[LAK on r2SCAN geometries] amorphous In-Ga-Zn oxide (In:Ga:Zn = 4:1:1), O atom (bonded to 1 In, 1 Ga and 1 Zn; 3.66 Å from the defect) at an O vacancy (charge 0; the missing O was bonded to 1 In, 1 Ga and 2 Zn; nearest metals Ga at 1.6 Å, In at 1.7 Å, Zn at 2.4 Å, Zn at 2.5 Å and Zn at 3.5 Å) (remark: such values missed their lab check; a learned potential made the glass): C_Q (e²qQ/h) of ¹⁷O = 5.10 MHz
[optB88-vdW//r2SCAN+rVV10] non-crystalline HfO2 with 6.7 surface OH groups per square nanometer, reaction O-H* + SiMe3(NEt2) → O-SiMe3* + HNEt2 (SiMe3(NEt2) = (diethylamino)trimethylsilane), 1.19 nm² supercell (remark: not checked against measurements; one patch of a glass that a learned potential made): E(adsorbed products) − E(separated reactants) = -1.49 eV, E(separated products) − E(separated reactants) = -0.76 eV, E(separated products) − E(separated reactants), with the surface annealed = -0.85 eV, gaseous product desorption energy = 0.73 eV
[DFT (PBEsol)] Ta-terminated rock-salt TaN(111) / bcc Mo(110) junction, sequence from the lowest layer up, 5:6 near-coincidence of surface cells, strains within 0.7%, 19° rotation between one crystal's close-packed rows and the next's (remark: the same calculation in r2SCAN missed its lab check; an idealized interface): Mo-on-TaN work of adhesion = 5.38 J/m2
[r2SCAN+rVV10] low-cristobalite SiO2(101) carrying 4.9 single silanol (≡Si–OH) sites per nm², etch step (*O)SiF3 + CF2(g) → SiF3-CF2-*O (CF2 inserting into the Si-O back bond; once the site has reacted with 2 HF), 1.63 nm² surface cell: μ⊥(products adsorbed) − μ⊥(initial surface) per cell, positive toward the vacuum = 0.14 e Å
[LAK on r2SCAN geometries] amorphous oxide of In and Ga in the atomic ratio 3:1, O atom (bonded to 3 In and 1 Ga; 3.87 Å from the defect) at an O vacancy holding two H (charge 0; as two H on metals; the missing O was bonded to 1 In and 2 Ga; nearest metals Ga at 1.9 Å, Ga at 2.0 Å, In at 2.3 Å, In at 3.2 Å and Ga at 3.2 Å) (remark: such values missed their lab check; a learned potential made the glass): C_Q (e²qQ/h) of ¹⁷O = -2.06 MHz
[scalar-relativistic CCSD(T)] isolated neutral Sr–Hf diatomic system, lowest-energy state found, zero impact parameter, as a function of c.m. collision energy (remark: not checked against measurements; lacks spin-orbit coupling, which matters here): r_min(E = 1 eV) = 2.523 Å, r_min(E = 3 eV) = 2.176 Å, r_min(E = 10 eV) = 1.806 Å, r_min(E = 30 eV) = 1.502 Å, r_min(E = 100 eV) = 1.192 Å
[HSE06 on r2SCAN+rVV10 geometries] aluminum-doped o-HfO2 (Pbcn), dopant content 6.25% of cation sites, compensating oxygen-vacancy content 1.56% of oxygen sites, in-plane lattice fixed to the polar phase's (111) plane at +1% biaxial strain, most stable orientation of this phase, one Hf30Al2O63 special quasirandom structure (remark: not checked against measurements): top of the occupied states relative to that of the polar orthorhombic Pca2_1 film, anion-aligned = -0.18 eV, ΔE_CBM vs polar Pca21 film (anion alignment) = 0.19 eV
[r2SCAN+rVV10] wz-GaN:Mg,Si with 16.7% Mg and 16.7% Si as percentages of all cation sites, (0001) film, biaxial strain ε = 0%, one quasi-random cation arrangement in a Ga32Mg8Si8N48 cell: volumetric mass density = 5.172 g/cc, effective polar phonon frequency perpendicular to c = 563 cm⁻¹, effective polar phonon frequency along the c axis = 540 cm⁻¹
[DFT (PBEsol)] the Σ57 (871)[-111] symmetric tilt grain boundary in bcc W (remark: not checked against measurements): work of separation per unit area = 5.46 J/m2
[ωB97M-V//ωB97X-D3(BJ)] gaseous TiF4, name: titanium tetrafluoride (remark: not checked against measurements): IP_ad = 14.38 eV, electron affinity at the fixed neutral geometry = 0.69 eV, adiabatic EA = 1.76 eV, vertical detachment energy (VDE) of the anion = 2.74 eV
[r2SCAN+rVV10] NbCl5 on fluorinated α-Al2O3(0001), bridging F density 15.3 × 10¹⁴ cm⁻², molecularly adsorbed at 0.73 per nm²: net atoms-in-molecules (Bader) charge on the adsorbate = 0.03 e, VL shift upon adsorption = -0.19 eV
[r2SCAN+rVV10 on rescaled rev-vdW-DF2 geometries] Rh(211) (stepped surface) with Pt on one top-plane Rh site (remark: the same calculation in rev-vdW-DF2 missed its lab check on pure metals; the slab may have a lower magnetic state): substitutional energy of Pt at the Rh site (μ_Pt and μ_Rh from the pure solids) = -0.50 eV, energy of segregation from the corresponding site 4.5 Å deep to this site (negative if favorable) = -0.42 eV
[LAK on r2SCAN geometries] amorphous InGaZnO4 of low density (4.75 g/cm³), In atom (bonded to 4 O at 2.04 to 2.14 Å), defect-free, quenched sample 4 (remark: such values missed their lab check, which had only other elements; a learned potential made the glass): C_Q (e²qQ/h) of ¹¹⁵In = 192 MHz
[RPBE//rev-vdW-DF2] CHCHCHCHCHC* → CHCHCHCHC* + CH* on the Al-terminated γ-TiAl (110) surface (remark: not checked against measurements): surface reaction energy ΔE, each adsorbate in its own cell = -0.74 eV
[rev-vdW-DF2] O-precovered Ru(0001) (11.8 O per nm²) with adsorbed CHC, surface cell area 1.02 nm²: net QTAIM charge on the adsorbate = -0.41 e, ΔΦ (after minus before adsorption) = -0.44 eV, largest harmonic frequency of the adsorbed species = 3165 cm⁻¹
[r2SCAN on HSE06 geometries] β-Si3N4 (P63/m), C on Si's site next to P on Si's site, charge 0, spin 1/2, about C1 symmetry, nucleus: Si with 4 N at 1.73 to 1.77 Å, 3.0 Å from the atom with the most spin: local spin population from Voronoi analysis = 0.022 electrons
[HSE06 on r2SCAN geometries] amorphous oxide of In and Ga in the atomic ratio 1:1, O atom (neighbours Ga at 1.96 Å (which has 5 O), In at 2.10 Å (6 O), In at 2.27 Å (5 O), In at 2.37 Å (4 O); 2.84 Å from the defect) at an O vacancy (charge +1; the missing O was bonded to 2 In and 1 Ga; nearest metals In at 2.0 Å, Ga at 3.1 Å, In at 3.1 Å, Ga at 3.2 Å and Ga at 3.2 Å) (remark: a learned potential made the glass; this form is never the stable one in HSE06): local s spin magnetization inside the PAW sphere = 0.008 electrons, on-site p spin magnetisation within the PAW radius = 0.046 electrons
[LAK] interstitial O in a stack of amorphous Al2O3 between TiN(001) electrodes, 1.9 Å from the electrode's outer plane at interface 1, 8.6×10¹³ per cm² (remark: one site in one model; the defect moves or rebonds away from this site; includes a wider rearrangement of the stack; not checked against measurements): ΔEf at the gate-electrode Fermi level, O2 molecules as reference = -5.16 eV
[r2SCAN meta-GGA] a-InGaZnO (In:Ga:Zn = 1:2:1), In atom (bonded to 6 O; 2.95 Å from the defect) at interstitial H (charge -1; as a hydroxyl; nearest metals Zn at 2.3 Å, Ga at 2.4 Å, Zn at 2.9 Å, In at 2.9 Å and Ga at 3.0 Å) (remark: not checked against measurements; a learned potential made the glass; metals trap two of the electrons, and in HSE06 such forms are almost never as stable as charge +1; includes a lasting rearrangement of the glass; without the cell's charged background, about 0.2 eV higher per unit of positive charge; with the core hole its sign may differ): initial-state contribution to the In 1s binding energy shift from the average over In atoms in the defect-free film = -0.01 eV, initial-state In 1s core-level binding energy shift relative to the same atom in the defect-free structure = 0.07 eV
[PBEsol (partly with r2SCAN force constants) + T-matrix and Boltzmann transport] zinc-blende GaAs (F-43m), O on As's site, charge +1, no free-carrier scattering (remark: the same calculation in r2SCAN missed its lab check on dopants that give free carriers; the defect's scattering is probably a little low): threshold defect concentration (10% decrease in lattice thermal conductivity κ_lat, 300 K) = 5e+18 cm^-3, threshold defect concentration (50% decrease in lattice thermal conductivity κ_lat, 300 K) = 9.1e+19 cm^-3
[HSE06 (relaxed in HSE06)] interstitial O in amorphous In-Ga-Zn oxide (In:Ga:Zn = 1:4:1), at a site where it rests at charge 0 as a peroxide ion, with O bonded to Ga at 1.85 Å, and O bonded to Ga at 1.87 Å, Ga at 2.26 Å, Fermi level at the conduction band minimum, against ½O2 (remark: a learned potential made the glass; not checked against measurements, and a related check on crystals missed; one site in one model; includes a lasting rearrangement of the glass; a lower form of another sort isn't counted): E_f (q = -1) = 0.12 eV
[r2SCAN+rVV10//rev-vdW-DF2] reaction SiF* + H* → HF* + Si* on Mo/Si-terminated tetragonal MoSi2(110) (remark: not checked against measurements): surface reaction energy ΔE, each adsorbate in its own cell = 1.08 eV
[r2SCAN meta-GGA] TiAl3 (No. 139), one O atom captured by the Al monovacancy, most stable of the nonequivalent Al vacancy sites, O with 2 Al and 2 Ti neighbors: energy quantum of the softest of the three localised oxygen vibrations with the host held fixed = 33 meV, energy quantum of the second-highest of the three localised oxygen vibrations with the host held fixed = 45 meV, highest of the three localised-mode energies of oxygen (frozen host) = 65 meV
[r2SCAN ΔSCF on r2SCAN+rVV10 geometries] bare Cu(111) slab, surface Cu atom (bonded to 9 Cu, and to W of the adsorbate; level with the adsorbate-free surface's top heavy atom) beside reacted W(CO)6 (split into C5O5W (on Cu) and CO (on Cu)), at a coverage of 1.14/nm² (remark: its lab check passed, but had no case like this; other products may be lower): Cu 2p3/2 core-level binding energy (CLBE, Fermi-level reference, aligned to one measured peak) = 932.68 eV, copper 2p3/2 core-electron binding energy shift (ΔCEBE) from the same level in the substrate = -0.13 eV, initial-state contribution to the Cu 2p3/2 core-level shift relative to the substrate peak = -0.17 eV, final-state (screening) contribution to the Cu 2p3/2 binding energy shift from the substrate line = 0.04 eV
[PBE0-D3(BJ)//ωB97X-D3(BJ)] gaseous NiCl2(py), name: dichloro(pyridine)nickel (remark: not checked against measurements; a ground state's spin is unsure): IP_ad = 9.31 eV
[rev-vdW-DF2] SOCl2 adsorbed on bare TiN(100), coverage 0.86 per nm², reacted: split into SO (on Ti) and 2 × Cl (on Ti), 2 S-Cl bonds opened (remark: the same calculation in r2SCAN+rVV10 missed its lab check; other products may be lower): reactive adsorption energy relative to the gas-phase molecule (negative = exothermic) = -5.43 eV
[optB88-vdW//rev-vdW-DF2] C36 TaZn2 (No. 194) (remark: not checked against measurements): ΔHf(298 K), harmonic approximation = -0.066 eV/atom
[HSE06 on r2SCAN+rVV10 geometries] monoclinic P21/c Hf0.5Zr0.5O2 doped with 6.25% Si on the cation sites, in-plane lattice fixed to the polar phase's (001) plane at +2% biaxial strain, most stable orientation of this phase, one Hf15Zr15Si2O64 special quasirandom structure (remark: not checked against measurements): calculated bandgap energy (counting any defect levels) = 5.6 eV
[rev-vdW-DF2] L12 TiZn3 (Pm-3m): shortest titanium-zinc distance = 2.757 Å, shortest Zn-Zn interatomic distance = 2.757 Å
[LC-ωPBE-D3(BJ)/SMD//B3LYP-D4] the aqueous cleavage of the Si-Sn bond of Si(OH)3-SnH3 (a cluster model of SiGeSn) by HF2⁻, 3 further explicit waters, etchant at 1 mol/L, associative path (remark: this method missed its lab check): complexation free energy at 25 °C (reactant complex minus separated reactants) = 14.6 kJ/mol, Gibbs energy of activation Δ‡G for TS1 measured from the isolated reactants (formation of the Si-F bond, 25 °C) = 48.9 kJ/mol, G(first intermediate, adduct) − G(separated reactants) at 25 °C = 40.8 kJ/mol, ΔG(separated reactants → Int2) at 25 °C, with the bond cleaved and a new substituent on the central atom = 0.3 kJ/mol, ΔG‡ for H transfer via TS3 measured from the separated reactants at 25 °C = 4.6 kJ/mol, free energy of the product complex with respect to the isolated reactants at 25 °C = -83.7 kJ/mol
[PBE0-D3(BJ)//ωB97X-D3(BJ)] gas-phase dissociative ionization e⁻ + Pt(MeCp)Me → Pt(MeCp)⁺ + CH3 + 2 e⁻ (remark: not checked against measurements; a ground state's spin is unsure): minimum energy thermochemically required for the reaction at 0 K = 9.61 eV
[HSE06 hybrid DFT] bixbyite In2O3 (Ia-3), Co migration by the interstitial mechanism, path: the lowest for long-range travel, charge +2 (remark: a rival form or path lies close; the supercell may bias an open shell's anisotropy; not checked against measurements): lowest principal value of the elastic dipole difference, saddle point minus orientation-averaged ground state (positive = expansive) = -0.4 eV, intermediate principal component of the activation elastic dipole, saddle point minus orientation-averaged ground state (positive if it expands the crystal) = 9.4 eV, maximum eigenvalue of the elastic dipole difference P_saddle − ⟨Pgs⟩, with ⟨ ⟩ the average over orientations (positive = expansive) = 11.5 eV